Calculations on Ga4BaTe7 in Pmn21 with r2SCAN+rVV10 yield a nearest neighbours (Ga–Te) of 2.58 Å and a nearest neighbours (Ba–Te) of 3.70 Å.
Calculations on SnURb2S4 in P2/m with r2SCAN+rVV10 yield a nearest neighbours (U–S) of 2.67 Å, a nearest neighbours (Sn–S) of 2.89 Å and a nearest neighbours (Rb–S) of 3.25 Å.
With r2SCAN+rVV10, we obtain for Bi3Pd4Ba2As in P-4m2 a nearest neighbours (Pd–As) of 2.69 Å, a nearest neighbours (Pd–Bi) of 2.69 Å and a nearest neighbours (Ba–Bi) of 3.57 Å.
Calculations on MgNb3Co8 in P3m1 with r2SCAN meta-GGA yield a nearest neighbours (Co–Co) of 2.36 Å, a nearest neighbours (Nb–Co) of 2.79 Å and a nearest neighbours (Mg–Co) of 2.80 Å.
With r2SCAN+rVV10, we obtain for C15H16O5 in P-1 a nearest neighbours (C–H) of 1.08 Å, a nearest neighbours (C–O) of 1.21 Å and a nearest neighbours (C–C) of 1.34 Å.
Calculations on Mg2Zr2CuAgAu2 in P-4m2 with r2SCAN meta-GGA yield a nearest neighbours (Zr–Au) of 2.82 Å, a nearest neighbours (Zr–Cu) of 2.82 Å, a nearest neighbours (Mg–Au) of 2.86 Å, a nearest neighbours (Mg–Cu) of 2.86 Å and a nearest neighbours (Mg–Ag) of 2.87 Å.
With r2SCAN meta-GGA, we obtain for GaZn7Pt4 in P-1 a nearest neighbours (Pt–Ga) of 2.44 Å, a nearest neighbours (Zn–Ga) of 2.47 Å, a nearest neighbours (Pt–Zn) of 2.50 Å and a nearest neighbours (Zn–Zn) of 2.53 Å.
With r2SCAN+rVV10, we obtain for Rb3Sb2Br9 in P-3m1 a nearest neighbours (Sb–Br) of 2.66 Å and a nearest neighbours (Rb–Br) of 3.85 Å.
With r2SCAN meta-GGA, we obtain for Nb4VRh5 in P4/mmm a nearest neighbours (V–Rh) of 2.59 Å and a nearest neighbours (Nb–Rh) of 2.78 Å.
With r2SCAN meta-GGA, we obtain for GaCu3Zr2 in Fmmm a nearest neighbours (Cu–Cu) of 2.46 Å, a nearest neighbours (Cu–Ga) of 2.46 Å and a nearest neighbours (Zr–Cu) of 2.86 Å.
Calculations on Pd7Rh in Fm-3m with r2SCAN meta-GGA yield a nearest neighbours (Pd–Pd) of 2.76 Å and a nearest neighbours (Rh–Pd) of 2.76 Å.
Calculations on Ba2AuSb in Fm-3m with r2SCAN+rVV10 yield a nearest neighbours (Ba–Au) of 3.55 Å and a nearest neighbours (Ba–Sb) of 3.55 Å.
Calculations on RuNiLa2O6 in R-3 with r2SCAN+U yield a nearest neighbours (Ru–O) of 2.00 Å, a nearest neighbours (Ni–O) of 2.05 Å and a nearest neighbours (La–O) of 2.39 Å.
With r2SCAN meta-GGA, we obtain for Ca4Ag3RbF12 in Im-3 a nearest neighbours (Ca–F) of 2.25 Å, a nearest neighbours (Ag–F) of 2.38 Å and a nearest neighbours (Rb–F) of 3.01 Å.
With r2SCAN+rVV10, we obtain for Sr3TaP4 in Pnma a nearest neighbours (Ta–P) of 2.32 Å and a nearest neighbours (Sr–P) of 3.00 Å.
With r2SCAN meta-GGA, we obtain for HoTmO2CN2 in P3m1 a nearest neighbours (C–N) of 1.23 Å, a nearest neighbours (Tm–O) of 2.19 Å and a nearest neighbours (Ho–O) of 2.20 Å.
Calculations on GaNbSb in P4/nmm with r2SCAN meta-GGA yield a nearest neighbours (Ga–Ga) of 2.63 Å, a nearest neighbours (Nb–Ga) of 2.83 Å and a nearest neighbours (Nb–Sb) of 2.84 Å.
Calculations on Sr8RuIr3O16 in I-4 with r2SCAN meta-GGA yield a nearest neighbours (Ru–O) of 1.94 Å, a nearest neighbours (Ir–O) of 1.98 Å and a nearest neighbours (Sr–O) of 2.44 Å.
With r2SCAN meta-GGA, we obtain for CuPt3B in C2/m a nearest neighbours (Pt–B) of 2.13 Å and a nearest neighbours (Cu–Cu) of 2.58 Å.
With r2SCAN+rVV10, we obtain for NbTe3 in Cmcm a nearest neighbours (Nb–Te) of 2.85 Å.
With r2SCAN+rVV10, we obtain for TaRbH2Cl8 in P-1 a nearest neighbours (H–Cl) of 1.31 Å, a nearest neighbours (Ta–Cl) of 2.35 Å and a nearest neighbours (Rb–Cl) of 3.30 Å.
Calculations on IrHCl4 in C2/c with r2SCAN+rVV10 yield a nearest neighbours (H–Cl) of 1.56 Å and a nearest neighbours (Ir–Cl) of 2.35 Å.
Calculations on NiFe3V2P6O24 in P1 with r2SCAN+U yield a nearest neighbours (P–O) of 1.49 Å, a nearest neighbours (Fe–O) of 1.89 Å, a nearest neighbours (Ni–O) of 1.96 Å and a nearest neighbours (V–O) of 1.97 Å.
Calculations on Rh4Ca2GeAs3 in P-4m2 with r2SCAN meta-GGA yield a nearest neighbours (Rh–As) of 2.42 Å, a nearest neighbours (Rh–Ge) of 2.46 Å and a nearest neighbours (Ca–As) of 3.19 Å.
With r2SCAN+U, we obtain for Ti14MgO25 in C2/c a nearest neighbours (Ti–O) of 1.81 Å and a nearest neighbours (Mg–O) of 2.01 Å.
With r2SCAN meta-GGA, we obtain for V2KRbCs2O7 in C2/m a nearest neighbours (V–O) of 1.68 Å, a nearest neighbours (K–O) of 2.68 Å, a nearest neighbours (Rb–O) of 2.99 Å and a nearest neighbours (Cs–O) of 3.02 Å.
Calculations on LaTaO6Te in P-1 with r2SCAN meta-GGA yield a nearest neighbours (Ta–O) of 1.79 Å, a nearest neighbours (Te–O) of 1.87 Å and a nearest neighbours (La–O) of 2.39 Å.
Calculations on LiCdSBr in P3m1 with r2SCAN+rVV10 yield a nearest neighbours (Li–S) of 2.39 Å, a nearest neighbours (Cd–S) of 2.49 Å and a nearest neighbours (Li–Br) of 2.55 Å.
Calculations on Au2FeSc3 in P4/mmm with r2SCAN meta-GGA yield a nearest neighbours (Sc–Fe) of 2.80 Å and a nearest neighbours (Sc–Au) of 2.91 Å.
With r2SCAN meta-GGA, we obtain for Sn4Ni4Ca3 in I-43m a nearest neighbours (Ni–Sn) of 2.45 Å and a nearest neighbours (Ca–Sn) of 3.18 Å.
Calculations on IrTlRb2Cl6 in Pmmn with r2SCAN+rVV10 yield a nearest neighbours (Ir–Cl) of 2.35 Å, a nearest neighbours (Tl–Cl) of 2.92 Å and a nearest neighbours (Rb–Cl) of 3.43 Å.
Calculations on ZnFe3B2 in C2/m with r2SCAN meta-GGA yield a nearest neighbours (B–B) of 1.78 Å, a nearest neighbours (Fe–B) of 2.05 Å and a nearest neighbours (Zn–B) of 2.40 Å.